Simulation summary

formula  system  theory  remark  E_VBM − EF [eV]  EC − EF [eV]
tantalum-doped 2H-MoTe₂ (P63/mmc) at a doping level of 5.4×10²⁰ atoms/cm³ (4.17% Mo-site substitution)  layered bulk crystal, periodic neutral dopants, pristine r2SCAN+rVV10 cell, no SOC  TASK on r²SCAN+rVV10 geometries  not checked against measurements; the sampled k-points may miss some valleys  0.103  1.164